Simulation summary

Formula & Space group & Case & Functional & Remark & net magnetic moment μ [Bohr magnetons per atom] \\
\hline
Ca4Fe4P4C3N & I4mm & - & r2SCAN & - & 0.33 \\
NpAsTe & P4/nmm & - & LDA+SOC & - & 1.01 \\
UIrSn(10-10) surface & P-62m & thickness t = 12.6 Å & r2SCAN & - & 0.55 \\
MgNbCo2 & P4/mmm & - & LDA & - & 0.01 \\
TlMnAsI6(11-20) surface & P312 & thickness t = 3.7 Å & HSE06 & - & 0.56 \\
MnAl2Ge & - & thin film exposing the (001) face, ~8 Å thick, indexed on the ordered crystal's axes, outermost Al replaced by In & BEEF-vdW & - & 0.61 \\
Ba2MnB2O6 & C2/m & (010) surface, 8.0 Å film & PBEsol & not the ground state & 0.45 \\
Pd5Ni2(1 0 0) surface & I4/mmm & thickness t = 4.0 Å & PBEsol & - & 0.48 \\
PtNiO2 & - & thin film exposing the (11-20) face, slab thickness of about 7 Å, surface indexed in the ordered cell & PBEsol & not the ground state & 0.21 \\
WCo & R-3m & - & r2SCAN & - & 0.79 \\
CrAu8Ag2(0 0 1) surface & P-1 & thickness t = 15.1 Å & r2SCAN & not the ground state & 0.39 \\
TiAu2(1 0 1) surface & I4/mmm & thickness t = 12.7 Å & PBEsol & - & 0.14 \\
CrAl2 & - & thin film exposing the (001) face, ≈12 Å thick, Al → Mg substitution at the outermost Al sites & HSEsol & - & 1.13 \\
Fe3Co8NiPd & Cm & - & PBEsol & - & 1.66 \\
Ba2NiF6 & P-3m1 & - & WC & - & 0.22 \\
Mn3Ru2CoAs3(0 1 0) surface & Amm2 & thickness t = 11.0 Å & PBEsol & - & 1.30 \\
SrFe2O6 & P-31m & - & AM05 & - & 0.67 \\
TlCrVI6 & P312 & - & HISS & - & 0.67 \\
LiTl2TiCl6 & R-3 & (10-10) surface, 6.0 Å film & HSE06 & - & 0.10 \\
NdAlH6 & R-3m & (11-20) surface, 6.3 Å film & r2SCAN & - & 0.38 \\
Mn6CN2 & P-31m & - & HSE06 & - & 1.79 \\
RhNiCu2 & R-3m & - & HSE06 & - & 0.35 \\
GdCd3(10-10) surface & P63/mmc & thickness t = 11.4 Å & HSEsol & - & 1.90 \\
CuMgP2O7 & C2/c & - & PBEsol & - & 0.09 \\